crystal  symmetry  system  theory  remark  result
Si:In (Fd-3m, [In] = 3.9×10²⁰ cm⁻³, 0.781% of Si sites)  -  periodic array of neutral dopants, at the undoped r2SCAN lattice  r²SCAN  -  average relative change in lattice parameter for an unconstrained cell 0.153 %; linear lattice strain per unit dopant concentration 3.95 Å3
amorphous In-Ga-Zn-O (In:Ga:Zn = 5:1:6)  -  O atom (bonded to 3 In; 2.92 Å from the defect) at an O vacancy (charge +2; the missing O was bonded to 3 In and 1 Ga; nearest metals In at 2.4 Å, In at 2.5 Å, Ga at 2.6 Å, In at 2.8 Å and Zn at 3.4 Å)  LAK on r²SCAN geometries  such values missed their lab check; a learned potential made the glass  ¹⁷O quadrupolar coupling constant C_Q 5.59 MHz
amorphous In-Ga-Zn oxide (In:Ga:Zn = 1:1:2)  -  O atom (bonded to 1 Ga and 3 Zn; 2.92 Å from the defect) at interstitial H (charge -1; as H on metal; nearest metals Zn at 1.6 Å, Ga at 1.8 Å, Zn at 2.9 Å, Ga at 3.0 Å and Ga at 3.3 Å)  LAK on r²SCAN geometries  such values missed their lab check; a learned potential made the glass; usually not the lowest form at this charge; includes a lasting rearrangement of the glass  ¹⁷O quadrupolar coupling constant C_Q -2.06 MHz
tetragonal Al2AsSb  P-4m2  W at the Al position (W_Al), an ordered alloy  HSE  -  highest stable charge q 1 e; lowest stable charge state 0.00 e
a single Ta adatom on monolayer WSe2 under 1.5% of biaxial tension  -  -  r²SCAN+rVV10  this method missed its lab check on metal adatoms; one such structure, met by chance  adsorption energy vs. the gas-phase atom in the incorporated or restructured geometry -4.214 eV
reaction Co(iPr-dad)2(g) + 10 H2(g) → Co(s) + 4 HCN(g) + 12 CH4(g)  -  iPr-dad: 1,4-diisopropyl-1,4-diazabutadiene  r²SCAN+rVV10//rev-vdW-DF2  this method missed its lab check, putting depositions too far uphill  E_elec(products) − E_elec(reactants) -3.51 eV; Gibbs reaction energy at 200 °C, all gases at 1 bar each -7.47 eV; Gibbs reaction energy at 300 °C, all gases at 1 bar each -8.43 eV; Gibbs reaction energy at 400 °C, all gases at 1 bar each -9.35 eV
an extra Ti atom in amorphous LaAlO3  -  charge +4, mean over cells' lowest sites  r²SCAN  a learned potential made the glass  net Bader charge of Ti 2.29 e; N↑ − N↓ 0.0 μB
unmodified NiAl (110) surface  -  ordered monolayer of the thiol C10H5F17S (R-SH → RS* + ½ H2, R = 1H,1H,2H,2H-perfluorodecyl)  r²SCAN+rVV10 on rev-vdW-DF2 geometries  this kind of calculation missed its lab check  grafting density σ with minimum energy per molecule (σ = 2.47, 2.89 or 3.46) 3.46 molecules/nm²
bond-breaking step Mo(CH2CHCHCH2)3* → Mo(CH2CHCHCH2)2(CH2CHCCH2)* + H* on hydrogen-precovered molybdenum (110), 11.4 H nm⁻²  -  1.75 nm² cell  harmonic transition-state theory on rev-vdW-DF2  this method missed its lab check on clean surfaces' barriers; may be too fast, as any rise to the separated fragments isn't counted  base-10 logarithm of the forward reaction rate constant in s⁻¹ at 200 °C 8.2; base-10 logarithm of the forward reaction rate constant in s⁻¹ at 300 °C 9.1; base-10 logarithm of the forward reaction rate constant in s⁻¹ at 400 °C 9.7; log10(s_r) at 300 °C, with s_r the reactive sticking coefficient without blocking by the layer 0.0
gaseous ZnEt(NHtBu)  -  name: (tert-butylamido)(ethyl)zinc  G0W0@ωB97X-D3(BJ)//ωB97X-D3(BJ)  not checked against measurements  BE of occupied level 8 (levels counted from the highest, degeneracies grouped) 12.9 eV; BE of occupied level 9 (levels counted from the highest, degeneracies grouped) 13.0 eV; BE of occupied level 10 (levels counted from the highest, degeneracies grouped) 13.7 eV; BE of occupied level 11 (levels counted from the highest, degeneracies grouped) 14.0 eV; BE of occupied level 12 (levels counted from the highest, degeneracies grouped) 14.3 eV; BE of occupied level 13 (levels counted from the highest, degeneracies grouped) 14.8 eV
wurtzite gallium nitride  -  Ca at the Ga position adjacent to P at the N position (Ca_Ga–P_N), net spin 0 μB at charge +1 and 1 μB at charge 0, in a metastable form at charge 0  HISS  -  offset ΔQ of the potential energy curve minima for charge states +1 and 0 7.15 amu^½ Å; largest single-atom relaxation between charge states +1 and 0 0.68 Å
Si vacancy on the Mo/Si-terminated (103) surface of C11b MoSi2  -  ideal cut  r²SCAN + transition-state theory with r²SCAN vibrations  this method missed its lab check on pure metals' adatoms; may include the magnetism of the slab's underside; uses lower magnetic states in which it wasn't relaxed; this ideal face wouldn't be stable in equilibrium  log10 of the single-defect diffusivity in the [010] direction in cm² s⁻¹ at 300 °C -10.7
reaction Ti(NH2)Cp2* → TiCp2(NH)* + H* on N/Ti-terminated TiN(100)  -  -  harmonic transition-state theory on rev-vdW-DF2  this method missed its lab check on barriers  base-10 logarithm of the forward reaction rate constant in s⁻¹ at 200 °C 4.0; base-10 logarithm of the forward reaction rate constant in s⁻¹ at 300 °C 5.6; base-10 logarithm of the forward reaction rate constant in s⁻¹ at 400 °C 6.7; 300 °C reverse rate constant per site at unit coverages, log10(k/s⁻¹) 7.7
a bilayer of PtSSe (Se-Pt-S from the bottom) on HfS2 sliding from AbC AcB to AbC BaC stacking  -  sites lettered from the bottom, anions in capitals, strained to a common lattice  HSE06-D3(BJ) on r²SCAN+rVV10 geometries  not checked against measurements  Δ(V_vac,top − V_vac,bottom) -82.7 mV; out-of-plane 2D switchable polarisation (magnitude of ΔP_z/2) 0.366 pC/m
amorphous In-Ga-Zn oxide (In:Ga:Zn = 1:3:2)  -  O atom (bonded to 1 In and 2 Ga; 3.61 Å from the defect) at interstitial H (charge +1; as a hydroxyl; nearest metals Zn at 2.2 Å, Zn at 2.4 Å, In at 2.6 Å, Zn at 2.6 Å and Ga at 2.9 Å)  HSE06 on r²SCAN geometries  such values missed their lab check; a learned potential made the glass  ¹⁷O quadrupolar coupling constant C_Q 5.97 MHz
theta-aluminum oxide  -  Hf at the Al position adjacent to the Al vacancy (Hf_Al–V_Al), charge 0, spin 1, on the Al site with 4 O at a mean 1.77 Å and the Al site with 4 O at a mean 1.77 Å, about Cs symmetry  PBEsol on HSE06 geometries  the ground state is unsure  integrated spin density summed over all Al sites -0.02 electrons; integrated spin density summed over all Hf sites 0.00 electrons; integrated spin density summed over all O sites 2.02 electrons
InGaZnO4 quenched into the amorphous state at 3 K ps⁻¹  -  O atom (bonded to 2 In and 1 Ga at 1.90 to 2.14 Å), defect-free, quenched sample 6  r²SCAN with semicore states  such values missed their lab check; a learned potential made the glass  ¹⁷O quadrupolar coupling constant C_Q 3.72 MHz
OH-terminated anatase TiO2(001) (4.7 terminal OH nm⁻²)  -  C atom (in C11H18OTi; bonded to 3 H and C; one of 5 alike) of the adsorbed product of the step O-H* + O-Ti(C5Me5)(OMe)2* → (O)2Ti(C5Me5)(OMe)* + MeOH (earlier: Ti(C5Me5)(OMe)3 binds at O-H and loses OMe as MeOH), coverage 0.78 per nm²  r²SCAN ΔSCF on r²SCAN+rVV10 geometries  its lab check passed, but had no case like this; the real surface's full reconstruction is left out; the product may have lower forms  C 1s binding energy (referenced to the vacuum level of the adsorbate-free surface, calibrated to one measured line) 290.32 eV
Ta2AlC  P63/mmc  Zr migration by the vacancy mechanism, starting from Zr on Al's site and a vacancy of Al, whose lowest pair has Zr moved to Ta's site  RPBE on r²SCAN geometries  not checked against measurements; activation energies built on it missed their lab check  migration barrier within the (001) plane 1.25 eV; peak energy of the highest impurity–vacancy exchange step, measured from the most strongly bound impurity–vacancy pair 1.25 eV
aqueous cleavage of the Si-C bond of SiF3-CH2SiH3 (a cluster model of SiC or SiCO) by OH⁻ with N(CH3)4⁺  -  3 further explicit waters, etchant at 1 mol/L, its parts already together, associative path  PBE0-D3(BJ)/SMD//B3LYP-D4  this method missed its lab check; the change with temperature is unreliable  base-10 logarithm of the per-bond Eyring rate in s⁻¹ at 80 °C and a pre-associated etchant concentration of 1 mol L⁻¹ -7.3
H-terminated Ge(001)-(2×1)  -  reaction CH3(g) + H* → CH4(g) (abstraction by a radical) at a surface Ge atom, 2.56 nm² cell  transition-state theory on rev-vdW-DF2//r²SCAN+rVV10  r2SCAN+rVV10 missed its lab check on barriers  log rate (base 10, s⁻¹ per free site) with the gas at 1 Torr as the initial state, at 300 °C 4.9; log rate (base 10, s⁻¹ per free site) with the gas at 1 Torr as the initial state, at 400 °C 4.8; log rate (base 10, s⁻¹ per free site) with the gas at 1 Torr as the initial state, at 500 °C 4.7
gas-phase oxygen transfer Rh(Me-amd)(CO)2 + N2O → RhO(Me-amd)(CO)2 + N2  -  Me-amd: N,N'-dimethylacetamidinate  ωB97M-V//ωB97X-D3(BJ)  -  κ_Eckart (highest TS, 100 °C) 1.4; κ_Eckart (highest TS, 200 °C) 1.2; κ_Eckart (highest TS, 300 °C) 1.2; κ_Eckart (highest TS, 400 °C) 1.1
bare rutile SnO2(110)  -  band of the symmetric Hf-O stretch of O bonded to Hf and two Sn (mixed with the skeletal bend at Sn bonded to six O; one mode per cell) at the reacting site after the step HfCl4 → HfCl3* + Cl*, 1.3 nm² cell  GGA-PBEsol  such values missed their lab check in r2SCAN+rVV10; the product may have lower forms  harmonic normal-mode frequency 631 cm⁻¹
antiferrodistortive STO  -  Rh at the Ti position (Rh_Ti), charge +1, spin 1, about C1 symmetry, nucleus: O with 1 Rh at 1.95 Å, 1 Ti at 2.02 Å and 3 Sr at 2.69 to 2.77 Å, 1.95 Å from the atom with the most spin, mean of 2 alike  DD-PBE0 on HSE06 geometries  some of the distortion may be the host's own  isotropic ¹⁷O hyperfine constant A_iso -1.61 MHz; anisotropic part b of the ¹⁷O hyperfine interaction (A∥ = a_iso + 2b) -5.34 MHz; electric quadrupole interaction constant eQV_zz/h of O-17 -6.61 MHz; site spin magnetisation (Voronoi-cell integration) 0.052 electrons
gaseous ZnCl2(OH2)  -  name: aquadichlorozinc  binary-encounter-Bethe (BEB) theory on Hartree-Fock orbitals with an ωB97M-V threshold  this method missed its lab check  σ_max (total electron-impact ionization) 11.2 Å²
Ti-site Ir in amorphous Ti42C17N41  -  mean over sites  RPBE on r²SCAN geometries  not checked against measurements; a learned potential made the glass; only 2 sites gave a value; sites were chosen for an easy hop of the host's atom  E_bind to an adjacent Ti vacancy (> 0 for attraction) -0.66 eV; vacancy-hop activation energy relative to Ti self-diffusion (migration barrier difference minus binding energy) -0.04 eV
clean InP(110) slab  -  As atom (bonded to 3 H, and to In of the surface) of intact adsorbed AsH3, coverage 0.68 per nm²  PBEsol ΔSCF on r²SCAN+rVV10 geometries  its lab check passed, but had no case like this; its calibration, in a metal, may not carry over  As 3d5/2 binding energy (referenced to the vacuum level of the adsorbate-free surface, calibrated to one measured line) 48.01 eV
α-quartz germania  -  P at the Ge position adjacent to Y at the Ge position (P_Ge–Y_Ge), charge 0, C1 symmetry, local vibrational mode: the 5th highest of 9, in a phonon gap  r²SCAN  -  fractional contribution of the defect's phosphorus atom to the kinetic energy of the mode 0.31; KE(O)/KE(mode) for O at 1.56 Å from defect P (higher ratio of 2 such atoms) 0.27; mode kinetic energy fraction on O at 1.54 Å from the defect's P 0.16; mode kinetic energy fraction on O at 1.49 Å from the defect's P 0.11; kinetic energy fraction of the mode localized on a Ge atom near the defect 0.05; proportion of the vibrational mode's kinetic energy carried by an O neighbour 1.56 Å away from the P of the defect (lesser share of 2 such neighbours) 0.03
cubic quicklime  Fm-3m  in shear on (111) along [11-2], other stresses relaxed  RPBE  not checked against measurements; in r2SCAN an instability sets in before the peak  shear strain (engineering) at peak stress 42 %
CH3OH* splitting into CH3* and OH* on the (110) facet of D0₂₃-ZrAl3, Al-terminated  -  -  harmonic transition-state theory on optB88-vdW//rev-vdW-DF2  the same calculation in rev-vdW-DF2 missed its lab check on barriers; a lower path, on which other bonds change too, may exist  base-10 logarithm of the forward reaction rate constant in s⁻¹ at 200 °C 1.3; base-10 logarithm of the forward reaction rate constant in s⁻¹ at 300 °C 3.4; base-10 logarithm of the forward reaction rate constant in s⁻¹ at 400 °C 4.9; 300 °C reverse rate constant per site at unit coverages, log10(k/s⁻¹) -13.9; log10 of the reactive sticking coefficient at 300 °C -6.1
otherwise clean GaP(001)-(2×4) with mixed dimers  -  reaction Cl* + H* → HCl(g) (recombinative desorption) at the two atoms of one dimer (Ga-Cl and P-H), 2.36 nm² cell  r²SCAN+rVV10  its k-points omit Γ, so the gap may be too wide  E_HOMO (slab, vs. vacuum, before reaction) -5.22 eV; slab ε_LUMO referenced to the vacuum level (before reaction) -3.76 eV; energy of the slab's highest occupied state with respect to vacuum after reaction and desorption of any gaseous byproduct -4.89 eV; E_LUMO − E_vac of the slab after reaction, with any gaseous byproduct removed -3.42 eV
amorphous form of Ga2O3  -  O atom (bonded to 3 Ga; 2.89 Å from the defect) at an O vacancy holding one H (charge -1; as H on metal; the missing O was bonded to 3 Ga; nearest metals Ga at 1.9 Å, Ga at 1.9 Å, Ga at 2.0 Å, Ga at 2.6 Å and Ga at 3.2 Å)  r²SCAN  not checked against measurements; a learned potential made the glass; metals trap two of the electrons; without the cell's charged background, about 0.2 eV higher per unit of positive charge; with the core hole its sign may differ  O 1s binding energy shift in the initial-state approximation, relative to the O mean in the pristine film 0.09 eV; initial-state O 1s core-level binding energy shift relative to the same atom in the defect-free structure -0.24 eV